Computed values

SbAsI₄Br₂ [No. 1] by r2SCAN+rVV10 → magnetic moment 0.00 μB per atom
ZrPoTe₂Cl₆ [No. 3] by HSE06+D3 → magnetic moment 0.00 μB per atom
SrPt₉Sb₂P₃ [No. 194] by r2SCAN → magnetic moment 0.00 μB per atom
LaHg2I3 [Cmcm] by r2SCAN+rVV10 → magnetic moment 0.00 μB per atom